formula	case	method	remark	result
single scandium adatom on suspended monolayer MoSe₂ (1H polytype) without defects	-	RPBE on r2SCAN+rVV10 geometries	the same calculation in r2SCAN+rVV10 missed its lab check	saddle-point energy for passing through, measured from the free-atom limit -0.03 eV
2H-stacked WS₂ (P63/mmc) in which tantalum substitutes for 3.12% of the tungsten atoms (impurity density 5.7×10²⁰ cm⁻³)	bulk layered structure, periodically repeated neutral impurities, r2SCAN+rVV10 lattice of the pure host, spin-orbit coupling not included	r2SCAN on r2SCAN+rVV10 geometries	not checked against measurements	hole Fermi energy measured down from the top of the valence band 0.325 eV; conduction band minimum relative to the Fermi level 1.439 eV
O vacancy in an Mo(110)/monoclinic HfO₂(010)/Mo(110) stack with 5.6 more O per nm²	in m-HfO₂, 9.4 Å from the outermost atomic plane of the electrode at interface 1, coordinated by 4 Hf, 9.4×10¹³ cm⁻²	r²SCAN	one site in one model	charge state at the electrode Fermi level 0.00 e; number of electrons the electrode gains from the defect, from Bader analysis 0.00; shortest distance between Hf atoms across the vacancy 3.39 Å
dissociation of adsorbed HCHO into adsorbed HCO and an adsorbed H atom on Si-terminated PtSi(011) (axes b < a < c)	-	RPBE//rev-vdW-DF2	not checked against measurements	energy change of the surface reaction, each species adsorbed on its own 0.58 eV
the product complex of the gas-phase ligand exchange MoF6 + AlH(CH3)2 → MoHF5 + Al(CH3)2F	singlet	PBE0-D3(BJ)//ωB97X-D3(BJ)	not checked against measurements	H − H(separated reactants) at 298 K -202.5 kJ/mol
a free-standing (011) film of 5 cation layers cut from polar orthorhombic (Pmn21) HfO2	indexed on a 3.4 × 5.1 × 3.8 Å cell, with 4 H2O taken up on each face per 43 Å² cell, faces named by its polarization as cut	r2SCAN on r2SCAN+rVV10 geometries	the same calculation in r2SCAN+rVV10 missed its lab check; the film left that phase as it relaxed, and what it became depends on the search; rough, as the bare film leaves this phase	energy of adsorption on the initially bare film, per H₂O (negative when energetically favoured) -1.119 eV
amorphous mixed oxide of indium, gallium and zinc in the atomic proportions 2:1:1	O atom (bonded to 3 In and 1 Zn at 2.06 to 2.22 Å), pristine, quenched model 7	r2SCAN with semicore states	such values missed their lab check; a learned potential made the glass	NQCC C_Q for ¹⁷O 2.95 MHz
amorphous SiO₂ with a surface OH density of 4.1 nm⁻²	C atom (in C4H11O2Si; bonded to 3 H and C) of the adsorbed product of the step O-Si(nPr)(OMe)2* + H2O → O-Si(nPr)(OH)(OMe)* + MeOH (earlier: Si(nPr)(OMe)3 binds at O-H and loses OMe as MeOH), areal coverage of 0.69 per square nanometer	r2SCAN ΔSCF on r2SCAN+rVV10 geometries	its lab check passed, but had no case like this; one small patch, and a learned potential made the glass; the surface is metastable, as it has a lower form; the product may have lower forms	C 1s XPS peak position on a binding-energy scale zeroed at the adsorbate-free surface's vacuum level and calibrated with one measured line 289.78 eV
bond scission of adsorbed PH₂ that gives PH* and H* on iridium (111)	-	harmonic transition-state theory on r2SCAN+rVV10//rev-vdW-DF2	the same calculation in rev-vdW-DF2 missed its lab check on barriers	log10(k_f/s⁻¹) at 200 °C 11.2; log10(k_f/s⁻¹) at 300 °C 11.5; log10(k_f/s⁻¹) at 400 °C 11.7; log10 of the reverse rate coefficient in s⁻¹ per surface site at 300 °C, for unit coverages of the reacting species 4.4
WI₂ → WI + I (gas phase)	-	CCSD(T)//ωB97X-D3(BJ)	not checked against measurements	bond cleavage energy at 0 K 3.14 eV
I-doped ZnO (P63mc, 6.25% of O sites substituted, 2.6×10²¹ cm⁻³)	neutral dopants arranged periodically, fixed undoped r2SCAN cell, without spin-orbit interaction	r²SCAN	the same calculation in HSE06 missed its lab check	Burstein–Moss shift ΔE_BM (undoped host, rigid bands, same electron concentration) 1.998 eV; optical effective mass of the undoped host in the rigid-band approximation at the same electron concentration 0.584 m_e; unscreened plasma frequency ħω_p (rigid-band model of the undoped host, same electron density) 2.50 eV
amorphous In-Ga-Zn oxide (In:Ga:Zn = 1:1:4)	Zn atom (bonded to 4 O; 2.48 Å from the defect) at an O vacancy (charge 0; the missing O was bonded to 1 In, 1 Ga and 1 Zn; nearest metals Ga at 1.4 Å, In at 1.8 Å, Zn at 2.5 Å, In at 3.5 Å and In at 3.5 Å)	r²SCAN	such values missed their lab check; a learned potential made the glass	C_Q(⁶⁷Zn) 19.6 MHz; η (EFG) 0.74